K₂NaSbSeS₃ in Cm, monoclinic, start: r²SCAN; G0W0 from r²SCAN; least direct gap by G0W0 from r2SCAN: 3.86 eV; excess of the least direct gap over the band gap by G0W0 from r2SCAN: 0.00 eV